Calculated properties

compound  space group  case  method  remark  total energy with respect to the ferromagnetically initialized calculation [meV per Cr atom]
Cr₂LuYO₈  I4̄m2, No. 119  spin-unpolarized  SCAN  doubtful: it includes the strain energy of another functional's geometry  443.3